| crystal | system | method | remark | Co 2p3/2 BE shift from the substrate signal [eV] |
|---|---|---|---|---|
| Si-terminated bare CoSi2(111) surface (outermost trilayer Si-Co-Si) | surface Co atom (bonded to 7 Si, and to Si of the adsorbate; 0.4 Å below the adsorbate-free surface's top heavy atom) beside reacted SiH(NMe2)3 (split into C6H18N3Si (on Co and Si) and H (on Co)), adsorbed at a surface density of 0.91 × 10¹⁴ per cm² | RPBE ΔSCF on r2SCAN+rVV10 geometries | its lab check passed, but had no case like this; other products may be lower | 0.30 |